DFT results

r2SCANh predicts that M-Ta3LiO8 has a calculated lowest direct bandgap of 4.88 eV, a crystallographic density Dx of 8.24 g/cm^3 and an E_compound − E_competing phases of -10 meV atom⁻¹.
HSE06 predicts that RhNa3F6 (Fm-3m) has a calculated lowest direct bandgap of 4.64 eV.
r2SCAN+rVV10 gives Hg2GeSiP4 (I-4) a calculated lowest direct bandgap of 1.04 eV.
HSE06 predicts that ScNbNi2Pb2 (R3m) has a calculated lowest direct bandgap of 1.30 eV.
HSE06 predicts that MoMnSr2O6 (I4/mmm) has a calculated lowest direct bandgap of 1.13 eV.
HSE06 predicts that ZnHg3Te4 (I-42m) has a calculated lowest direct bandgap of 0.48 eV.
HSE06 gives Y2TeSe2 (Pnma) a calculated lowest direct bandgap of 0.84 eV.
HSE06 gives Al5Sb3Te3 (Pmm2) a calculated lowest direct bandgap of 1.57 eV.
In experiments on CaIn2O4 (Pnma), the band gap is 3.2 eV (powder, approximate, RuO2-loaded photocatalyst). r2SCANh predicts that CaIn2O4 (calcium indium oxide) (P21/c) has a calculated lowest direct bandgap of 2.70 eV, a crystallographic density Dx of 5.72 g/cm^3 and an E_compound − E_competing phases of 152 meV atom⁻¹.
r2SCANh predicts that BaZnO2 (barium zinc oxide) (P3121) has a calculated lowest direct bandgap of 3.72 eV, a calculated electronic band gap Eg with SOC included of 3.69 eV, a crystallographic density Dx of 5.83 g/cm^3 and an E_compound − E_competing phases of -12 meV atom⁻¹.
HSE06 gives TaCu3Te2Se2 (Cmm2) a calculated lowest direct bandgap of 2.37 eV.
PBE0 predicts that Rh2CaO4 (Pnma) has a calculated lowest direct bandgap of 3.58 eV and a crystallographic density Dx of 6.86 g/cm^3.